Calculated properties

AlCu3 [#59] by DFT (r2SCAN) -> volume 12 Å³/atom
FeB-type TiB by SCAN+rVV10 -> theoretical band gap 0.0 eV; vs experimental value: band gap 0 eV (a metal, no gap)
CaO2 [#139] by DFT-PBEsol (remark: doubtful: two programs disagree under PBEsol) -> energy of formation -2.0 eV/atom; vs experimental value: formation enthalpy -157.5 kcal/mol
PdIrLaSb2 [#129] by WC (remark: doubtful: it includes the strain energy of another functional's geometry) -> energy of formation -0.8 eV/atom
GaNiAuPt [#129], SL with (m, n) = (1, 1) by optB88-vdW -> density of states within about 0.4 eV of the Fermi level 0.651 states/eV per atom
Zn2RhMn [#123] by r²SCAN-L (remark: doubtful: it includes the strain energy of another functional's geometry) -> energy of formation -0.3 eV/atom
NbScN2 [#194] by DFT (r2SCAN) -> volume 11 Å³/atom
Pt6AgAu [P4/mmm], 3 + 3 superlattice by EAM (force field) -> volume 15 Å³/atom
Sn2Ge2SSe3 [Pm], 2 + 2 superlattice by r²SCAN+rVV10 -> volume 25 Å³/atom
MnCo2 [Fmmm] by PET-OMat-S (machine-learned potential) -> energy of formation 0.1 eV/atom
Ni4Co3Mo [#139] by DFT (r2SCAN) -> net moment 0.9 μB/atom
LaYScGaC [Pmmm], 3 + 3 superlattice by DFT-PBEsol -> density 5.345 g/cm³, mean distance to the nearest neighbour 2.546 Å, lattice constant a 4.480 Å, lattice constant b 4.926 Å, lattice constant c 14.97 Å, mean distance from Y to its 2 nearest neighbours 2.410 Å
LiSeAsS [#6] by PET-MAD-S 1.6 (machine-learned potential) -> shear modulus (Hill average) 19.21 GPa, Young's modulus (Hill average) 47.13 GPa, Poisson's ratio (Hill average) 0.227, longitudinal speed of sound in a polycrystal 3.766 km/s, transverse speed of sound in a polycrystal 2.239 km/s, elastic Debye temperature 268.0 K
Al2ZnAg4Mn [#123] by DFT-PBEsol -> net moment 0.4 μB/atom
C15 Co2Nb by PBEsol+DMFT -> largest lasting moment of a d shell in the paramagnet 0.253 μB, largest instantaneous moment of a d shell 1.754 μB, mass enhancement of the quasiparticles 1.402
BiAl2Rb2AsH2 [#6], SL with (m, n) = (1, 1) by PET-MAD-S 1.6+D3(BJ) (machine-learned potential) -> energy of formation -0.4 eV/atom
Ni4Mn2NbTa [#129], SL with (m, n) = (2, 2) by PET-OMat-S (machine-learned potential) -> volume 13 Å³/atom
CdMgTeSe [#123], SL with (m, n) = (3, 3) by DFT (r2SCAN) -> energy of formation -0.8 eV/atom
Cd3Zn3Co2Mg4 [#166], SL with (m, n) = (1, 1) by HSE03 -> density of states within about 0.4 eV of the Fermi level 0.252 states/eV per atom, spin polarisation near the Fermi level -17.87 %, largest spin moment on one atom 1.922 μB
W2TiTa [#123], SL with (m, n) = (1, 1) by DFT (r2SCAN) -> volume 16 Å³/atom
InNiCoCd [#216] by hybrid DFT (HSE06) (remark: not the ground state) -> net moment 0.4 μB/atom
Cd3Tl3Zr [#160], SL with (m, n) = (2, 2) by DFT (r2SCAN) -> energy of formation 0.0 eV/atom
SrNiPtGe [P2/m], 1 + 1 superlattice by DFT (r2SCAN) -> volume 21 Å³/atom
HgZn3MnZr [#160] by SevenNet-l3i5 (machine-learned potential) -> energy of formation 0.0 eV/atom